First-principles data

formula  space group  system  functional  remark  result
Mg10Sb2Te7  Imm2, No. 44  -  r²SCAN+rVV10  -  modulus of rigidity 15 GPa; Young modulus 39 GPa
Fe3GdBaB3F  P4/nmm, No. 129  -  r2SCAN  -  Wulff-averaged surface energy 1.23 J m⁻²; degree of elongation of the equilibrium particle shape 1
Na5TlO4  Pbca  -  r2SCAN  -  ΔEf -1.34 eV/atom
scandium zirconium sulfide (Sc2ZrS4)  I4/mmm, No. 139  (0 0 1) facet  r2SCAN  -  γ_surf 0.65 J m⁻²
nickel zirconium telluride (NiZr4Te8)  P-3m1, No. 164  -  r2SCAN  -  calculated band gap Eg 0.00 eV
Ca7Ta16PoO48  Cm  -  r²SCANh  -  cell volume per atom 13.0 Å3/atom
NbMoC  P3m1  (01-12) surface  r2SCAN  -  γ_surf 2.65 J m⁻²
potassium lutetium oxide (KLuO2)  R-3m, No. 166  -  HSE06  -  calculated band gap Eg 5.45 eV
La-Th-Ru-Os compound La3ThRu6Os2  R-3m, No. 166  (02-21) facet  r2SCAN  on (02−21), next to Ru  energy of the CH4 dissociation transition state with the r2SCAN functional 0.03 eV
Al7O9N  C2/m, No. 12  helium interstitial (He_i)  SCAN  -  ΔM_tot of the cell on adding one He atom 0.00 μ_B
lithium copper aluminum sulfide (Li3Cu2Al5S10)  Pna2_1, No. 33  -  r2SCAN  -  energy separation to the next conduction band at the CBM 0.14 eV; minimum splitting between the top two valence bands near the VBM 0.00 eV; smallest principal effective mass of holes 1.79 m_e; magnitude of the exchange splitting of the valence band edge 0.00 eV; energy separation between the highest and second-highest valence bands at the VBM k-point 0.00 eV
Zr-Mn-Al compound ZrMnAl  Cmcm, No. 63  (1 0 1) facet  r2SCAN  -  electron work function 4.12 eV